Calculated properties

Bi₂Mg₆Rh (P6̄2m) was studied in HSE03 (remark: doubtful), where its DOS within ~0.2 eV of EF equals 0.230 states/eV per atom.
A (001) film of Sc3Zr2Co2 (about 15 Å thick (on the ordered crystal's own axes), with Lu for the outermost Sc) was studied in r2SCAN, where its DOS within ~0.2 eV of EF equals 1.200 states/eV per atom.
Within MS-B86bl, Y3PSb2 (I4/mmm) is found to have a DOS within ~0.2 eV of EF of 0.119 states/eV per atom.
Within HSE12s, a (112̄0)-oriented ordered Sr₀.₅Ca₀.₅AuZn surface (P3̄m1) (6.8-Å-thick slab) (remark: doubtful) is found to have a DOS within ~0.2 eV of EF of 0.543 states/eV per atom.
Within vdW-DF2, Ag₅Cu (Amm2) is found to have a DOS within ~0.2 eV of EF of 0.277 states/eV per atom.
a (101̄0)-oriented Au₅Cu surface (P6̄2m) (4.2-Å-thick slab) was studied in HSE06, where its DOS within ~0.2 eV of EF equals 0.194 states/eV per atom.
The (110) surface of TaNb2Mo3 (P4/mmm) (4.5 Å film) was studied in r2SCAN, where its DOS within ~0.2 eV of EF equals 1.225 states/eV per atom.
Within r2SCAN, a slab cut parallel to the (111) plane of Rh₃Ta (around 11 Å in thickness) is found to have a DOS within ~0.2 eV of EF of 0.787 states/eV per atom.
Within PBEsol, Mn₃Ni₅Pt₂ (Pmmm) is found to have a DOS within ~0.2 eV of EF of 1.235 states/eV per atom, a spin polarization P close to the Fermi level of 15.82 %, a GH of 74.26 GPa, a VRH Young's modulus of 195.9 GPa, a largest single-site spin moment (m_max) of 3.354 Bohr magnetons and a νH of 0.319.
Mg2Sc2Ag3 (R-3m) was studied in PBEsol, where its DOS within ~0.2 eV of EF equals 0.550 states/eV per atom, its GH equals 25.34 GPa, its VRH Young's modulus equals 67.36 GPa, its elastic constant C11 equals 116.3 GPa, its elastic constant C12 equals 69.70 GPa and its elastic constant C13 equals 32.37 GPa.
a (100)-oriented Ca₂In₃ surface (Fdd2) (5.4-Å-thick slab) was studied in HSE06, where its DOS within ~0.2 eV of EF equals 0.467 states/eV per atom.
Within BEEF-vdW, a (110)-oriented Al₄ScY₅ surface (P4/mmm) (5.0-Å-thick slab) (remark: doubtful) is found to have a DOS within ~0.2 eV of EF of 1.128 states/eV per atom.
Within PBEsol, a (101̄0)-oriented Bi₂MgZr₆ surface (P6̄2m) (13.5-Å-thick slab) is found to have a DOS within ~0.2 eV of EF of 1.053 states/eV per atom.
a (110)-oriented Al₂TiV surface (P4/mmm) (9.6-Å-thick slab) was studied in PBEsol, where its DOS within ~0.2 eV of EF equals 0.801 states/eV per atom.
Within PBEsol, the (101) surface of NbSn2 (I4/mcm) (8.6 Å film) is found to have a DOS within ~0.2 eV of EF of 0.652 states/eV per atom.
Within HSE12s, the (010) surface of NbPdSi (Pnma) (3.7 Å film) is found to have a DOS within ~0.2 eV of EF of 0.492 states/eV per atom.
a (110)-oriented Nb₃Ta₂Zr surface (P4/mmm) (9.3-Å-thick slab) was studied in r2SCAN, where its DOS within ~0.2 eV of EF equals 1.335 states/eV per atom.
Within vdW-DF3-opt2, a (112̄0)-oriented In₂LaYZn₂ surface (P3̄m1) (9.3-Å-thick slab) is found to have a DOS within ~0.2 eV of EF of 0.800 states/eV per atom.
The (10-10) surface of Ca6AuSb2 (P-62m) (14.2 Å film) was studied in HSE06 (remark: doubtful: the k-mesh, or the interpolation on it, may be too coarse), where its DOS within ~0.2 eV of EF equals 0.214 states/eV per atom.
The (0001) surface of BaPb3 (R-3m) (14.3 Å film) was studied in r2SCAN, where its DOS within ~0.2 eV of EF equals 0.478 states/eV per atom.
Within r2SCAN, the (11-20) surface of Mg4IrPtAl2 (P-6m2) (6.5 Å film) (remark: doubtful) is found to have a DOS within ~0.2 eV of EF of 0.497 states/eV per atom.
Within r2SCAN, a (110)-oriented Hf₃Zn₂ surface (P4/mmm) (6.8-Å-thick slab) is found to have a DOS within ~0.2 eV of EF of 0.868 states/eV per atom.
Within HSE06, a (100)-oriented Hf₂Zn surface (I4/mmm) (11.2-Å-thick slab) is found to have a DOS within ~0.2 eV of EF of 0.692 states/eV per atom.
PtRu₆ (C2/m) was studied in vdW-DF, where its DOS within ~0.2 eV of EF equals 1.019 states/eV per atom.